Simulation summary

[PBEsol] Mg₂ZrSnO₆ [R3]: low-frequency dielectric constant = 14.7